First-principles data

| formula | system | method | remark | result |
|---|---|---|---|---|
| P/Re(0001) (single adatom) | - | r2SCAN+rVV10 | - | distance to the nearest Re atom (at the easiest hop's saddle) 2.29 Å; height above the clean surface's outermost atom (at the easiest hop's saddle) 1.82 Å; Bader charge (at the easiest hop's saddle) -0.44 e; magnitude of its Hirshfeld spin moment (at the easiest hop's saddle) 0.00 μB |
| reaction Ir(hfac)(CO)2* → Ir(hfac)(CO)* + CO* on Ir(211) precovered with 7.7 NH per nm² | 1.82 nm² cell, hfac: hexafluoroacetylacetonate | RPBE//rev-vdW-DF2 | the top lies below the separated reactants or products | energy of the transition state relative to the gas-phase reactant 0.38 eV |
| hexagonal boron nitride | N_{B}-O_{N} complex, at the measured lattice, charge 0, spin 1/2, about Cs symmetry, nucleus: B with 3 N at 1.46 to 1.48 Å, 2.49 Å from the atom with the most spin, mean of 2 alike | HSE | in a test radical the isotropic part was over 25% off the all-electron value | isotropic ¹¹B hyperfine coupling a 11.4 MHz; axial ¹¹B hyperfine coupling b (A∥ = a + 2b) 2.72 MHz |
| 2H-WSe2:O (P63/mmc, 6.25% Se-site substitution, [O] = 2.0×10²¹ cm⁻³) | bulk van der Waals crystal, ordered neutral dopants, lattice fixed at undoped-host r2SCAN+rVV10 values, 3m site | r2SCAN+rVV10 | not checked against measurements | mean nearest-neighbor distance of O 2.094 Å; displacement of O from the lattice site 0.59 Å; mean nearest-neighbor distance of the replaced atom in the undoped host 2.533 Å |
| (101) surface of α-cristobalite SiO2 with 4.9 Q³ silanols per nm² | reaction Ga-O-H* + Sn(NMe2)4 → Ga-O-Sn(NMe2)3* + HNMe2 (next cycle's ligand exchange; following O-H* + GaMe3 → O-GaMe2* + CH4 and then O-GaMe2* + H2O → O-GaMe(OH)* + CH4 and then O-GaMe(OH)* + H2O → O-Ga(OH)2* + CH4; the grafted Ga is bonded to one O and one OH of the surface), cell area 1.63 nm² | HSE06-D3(BJ)//r2SCAN+rVV10 | the starting surface has a lower form | calculated gap of the thin slab with its surface states (before the step) 7.13 eV; highest occupied level of the slab (before the step, relative to vacuum) -8.66 eV; lowest unoccupied level of the slab (before the step, relative to vacuum) -1.53 eV; calculated gap of the thin slab with its surface states (at the transition state) 4.36 eV; calculated gap of the thin slab with its surface states (after the step, with any gaseous product gone) 4.33 eV; highest occupied level of the slab (after the step, with any gaseous product gone, relative to vacuum) -6.10 eV |
| Cl-covered Ge(001)-2×1 | reaction SiH2(g) + Cl* → SiH2Cl* (insertion in a surface bond) at a surface Sn atom next to Ge, 2.56 nm² supercell | r2SCAN+rVV10 | a structure isn't fully relaxed | zero-point correction to the transition-state energy (relative to the separated reactants) 0.16 eV; zero-point correction to the adsorption energy before reaction 0.17 eV; zero-point correction to the reaction energy (from the separated reactants to the product) 0.18 eV |
| Co_Al defect at the Σ9 (221)[1-10] symmetric tilt GB in CsCl-type NiAl | GB solute coverage = 1.35 atoms nm⁻² | DFT-LDA | a lower structure may exist | magnetic moment of the Co solute 0.98 μB |
| CH3(ads) on Si-terminated t-MoSi2(112) (Cl precoverage = 8.1 nm⁻²) | supercell area of 1.24 nm² | r2SCAN+rVV10//rev-vdW-DF2 | the same calculation in rev-vdW-DF2 missed its lab check on clean surfaces; the surface itself rearranges; the layer rearranges into a higher form than its reference, and a lower one may exist; the layer has a lower arrangement that the search missed; may include a further rebuilding of the surface | adsorption energy (negative if bound) -1.58 eV; change in adsorption energy from the clean surface (positive if weaker) 1.22 eV |